Compound	Symmetry	System	Functional	Remark	Result
vacancy-compensated, anion-doped Pca2₁ HfO2 with N on 3.12% of anion sites and 1.56% of O sites empty	-	in-plane lattice fixed to that of the (111)-oriented polar phase under 0% biaxial strain, own lowest-energy orientation, Hf32O61N2 supercell	HSE06 on r2SCAN+rVV10 geometries	not checked against measurements	highest occupied level relative to that of the polar Pca2_1 film, aligned at the anions 0.00 eV; conduction band minimum relative to that of the polar Pca21 film (aligned at the anions) 0.00 eV
Si(100)-(2×1) surface with one OH and one H per dimer (all OH on one side of the dimer row) after substitution of Cl for OH at 0.8 sites/nm²	-	recoil ejection of SiCl from the surface, recoil: 10.16 eV to whole SiCl, direction: outward normal, Si-Si bonds to surface: 3, depth of group's Si below highest atom: 2.10 Å, cell: 1.18 nm², temperature: 0 K, one trajectory	r2SCAN molecular dynamics	-	peak force opposing SiCl ejection 4.75 eV/Å; SiCl rise at max. force 1.14 Å; off-normal angle of the SiCl trajectory as it gets clear of the surface 38 degrees; lateral KE of the ejected SiCl as it comes clear 0.34 eV; internal kinetic energy E_kin,int of SiCl on clearing the surface 0.06 eV; kinetic energy of the substrate when the SiCl group clears the surface 1.18 eV
Ir(CH2CHCH2)3 on the (111) surface of iridium precovered with 5.6 NH species per nm²	-	surface cell area 1.61 nm²	optB88-vdW//rev-vdW-DF2	the same calculation in rev-vdW-DF2 missed its lab check on clean surfaces; the layer has a lower arrangement that the search missed; the search may have missed a lower arrangement of the layer	E_ads (negative if bound) -0.95 eV
quartz (silica)	P3_221	tin-germanium pair (Sn(Si)–Ge(Si)), charge -1, spin 1/2, about C1 symmetry, nucleus: O with 1 Si at 1.61 Å and 1 Ge at 1.75 Å, 3.33 Å from the atom with the most spin	DD-PBE0 on HSE06 geometries	a lower, rearranged state exists	Fermi contact hyperfine coupling a_iso of ¹⁷O -33.9 MHz; ¹⁷O anisotropic hfi parameter (A∥ − a)/2 -1.95 MHz; ¹⁷O quadrupolar coupling constant C_Q -6.49 MHz; Voronoi spin population of the atom 0.036 electrons
indium gallium oxide (amorphous, 1 In per 5 Ga)	-	Ga atom (bonded to 5 O; 3.67 Å from the defect) at an O vacancy (charge +2; the missing O was bonded to 1 In and 2 Ga; nearest metals Ga at 2.5 Å, In at 2.7 Å, In at 3.4 Å, Ga at 3.6 Å and Ga at 3.7 Å)	r2SCAN	not checked against measurements; a learned potential made the glass; includes a lasting rearrangement of the glass; without the cell's charged background, about 0.2 eV higher per unit of positive charge; with the core hole its sign may differ	initial-state ΔBE(Ga 1s) vs. the Ga mean in the defect-free film -0.05 eV; defect-induced initial-state shift in the Ga 1s binding energy of the same atom -0.11 eV
bixbyite indium oxide	-	oxygen-silicon pair (O(i)–Si(In)), charge +2, C1 symmetry, local vibrational mode: the 5th highest of 5, in a phonon gap	r2SCAN	its lab check passed, but had no case like this; may lie within the host's longitudinal optical band	isotopic shift in harmonic frequency when the defect's ¹⁶O is replaced by ¹⁸O -1.1 cm^-1; ²⁸Si→³⁰Si isotope shift of the harmonic frequency for the defect's Si atom -0.8 cm^-1
beta-Ga2O3	C2/m	Li on Ga's site, charge 0, spin 1, on the Ga site with 4 O at a mean 1.84 Å, about C1 symmetry, nucleus: O with 3 Ga at 1.85 to 1.93 Å, 2.72 Å from the atom with the most spin	DD-PBE0 on HSE06 geometries	-	Fermi contact hyperfine coupling a_iso of ¹⁷O -3.99 MHz; ¹⁷O anisotropic hfi parameter (A∥ − a)/2 -3.04 MHz; ¹⁷O quadrupolar coupling constant C_Q 6.07 MHz; Voronoi spin population of the atom 0.039 electrons
clean Ge(111)-2×2 with adatoms	-	reaction GeH3Cl(g) → GeH3* + Cl* (dissociative adsorption; GeH3 goes to the Ge rest atom and Cl to the Ge adatom) at an adatom and the nearest rest atom (bare Ge and bare Ge), 1.66 nm² cell	r2SCAN+rVV10	-	Ge-Ge bond length of the newly formed bond in the product 2.42 Å; bond distance of the new Cl-Ge bond in the product state 2.20 Å
α-alumina	R-3c	silicon-carbon pair (Si(Al)–C(Al)), charge +1, spin 1/2, about C3 symmetry, nucleus: Al with 6 O at 1.82 to 2.17 Å, 3.0 Å from the atom with the most spin, mean of 3 alike	HSE06	the isotropic part lacks core polarization	²⁷Al isotropic hyperfine coupling constant 5.60 MHz; ²⁷Al dipolar hyperfine coupling b (A_∥ = a_iso + 2b) 1.16 MHz
monoclinic zirconia	P2_1/c	niobium-lanthanum pair (Nb(Zr)–La(Zr)), charge +1, spin 1/2, about C1 symmetry, nucleus: Zr with 7 O at 2.03 to 2.51 Å, 2.51 Å from the atom with the most spin	PBEsol on HSE06 geometries	a lower, rearranged state exists	C_Q(⁹¹Zr) 27.5 MHz; Voronoi spin population of the atom -0.010 electrons
reaction Ru(dmpd)2* + H* → Ru(dmpd)* + Hdmpd* on Ru(0001) precovered with 10.1 H per nm²	-	1.59 nm² cell, Hdmpd: 2,4-dimethyl-1,3-pentadiene, dmpd: 2,4-dimethylpentadienyl	harmonic transition-state theory on optB88-vdW//rev-vdW-DF2	the same calculation in rev-vdW-DF2 missed its lab check on clean surfaces' barriers; the barrier may be far too high, as the path may not begin at the reactant's lowest pose; the layer rearranges into a higher form than its reference, and a lower one may exist; the search may have missed a lower arrangement of the layer; the path may rise further; a lower path may have been missed; only an estimate, as no saddle converged; may be too fast, as any rise to the separated fragments isn't counted	base-10 logarithm of the per-site forward rate constant in s⁻¹ at 200 °C and unit coverages -1.1; base-10 logarithm of the per-site forward rate constant in s⁻¹ at 300 °C and unit coverages 1.2; base-10 logarithm of the per-site forward rate constant in s⁻¹ at 400 °C and unit coverages 2.8
free-standing HfO2 slab (parent phase: polar orthorhombic Pca21, orientation: (011), cation layers: 8)	-	polar axis ∥ c, H2O adsorbed on both sides (4 per side per 37 Å² cell), the positive side losing 1 H⁺ per cell to the negative side	LDA on r2SCAN+rVV10 geometries	not checked against measurements; the bare film is only metastable	total adsorption energy E_ads of H2O per cell, referenced to the clean film (negative = exothermic) -13.867 eV